{"compound": "Rh2In2Sn", "space_group": "P-3m1", "system": "-3% biaxial strain in the (0001) plane", "method": "DFT-LDA", "calculated energy band gap [eV]": 0.00}
{"compound": "Lu6N3S2O", "space_group": "C2/m", "method": "HSE12s+SOC", "calculated energy band gap [eV]": 0.00}
{"compound": "HgMgS2", "space_group": "R-3m", "method": "DD-RSH-CAM", "calculated energy band gap [eV]": 2.98}
{"compound": "SrBaPI", "space_group": "R3m", "method": "DFT (PBEsol)", "calculated energy band gap [eV]": 1.33}
{"compound": "AlKS2", "space_group": "C2/c", "method": "hybrid DFT (HSE06)", "calculated energy band gap [eV]": 4.52}
{"compound": "ZnGaAlO4", "space_group": "R3m", "method": "DSH", "calculated energy band gap [eV]": 5.38}
{"compound": "rhombohedral Bi2Te3", "space_group": "R-3m", "method": "sX-LDA", "calculated energy band gap [eV]": 0.65, "expt.": "band gap 0.13 eV (tetradymite-type, 300 K)"}
{"compound": "orthorhombic Sb2Se3", "space_group": "Pnma", "system": "under uniaxial strain of -1% in the [001] direction", "method": "B3PW91", "calculated energy band gap [eV]": 1.90, "expt.": "unstrained Sb2Se3 (Pnma): band gap 1.2 eV (300 K)"}
{"compound": "Rb2PdF3Cl", "space_group": "Amm2", "method": "ωB97X", "calculated energy band gap [eV]": 8.99}
{"compound": "Hf2SnS4TeSe", "space_group": "Cm", "system": "+1.12% shear strain between [100] and [010]", "method": "BEEF-vdW", "calculated energy band gap [eV]": 0.00}
{"compound": "AlInCaGe2", "space_group": "P3m1", "system": "in the SrInAlGe2 lattice", "method": "DFT (r2SCAN)", "calculated energy band gap [eV]": 0.00}
{"compound": "GaKC", "space_group": "P6_3/mmc", "method": "DFT-LDA", "calculated energy band gap [eV]": 0.00}
{"compound": "SiGe", "space_group": "Imm2", "system": "ε_biax = -2.4% in the (001) plane", "method": "GW (G₀W₀@r2SCAN)", "calculated energy band gap [eV]": 0.50, "expt.": "Si0.5Ge0.5 (alloy, amorphous): optical gap 1.45 eV (film, hydrogenated a-Si,Ge:H, about 50 at.% Ge, glow discharge, Tauc plot)"}
{"compound": "Zr2HfO6", "space_group": "P-31m", "method": "r2SCANh", "calculated energy band gap [eV]": 4.73}
{"compound": "AlGaScN3", "space_group": "Imm2", "system": "under uniaxial strain of +1.5% in the [010] direction", "method": "revPBE0", "calculated energy band gap [eV]": 3.71}
{"compound": "CaAu", "space_group": "Cmcm", "method": "hybrid DFT (HSE06)", "calculated energy band gap [eV]": 0.00}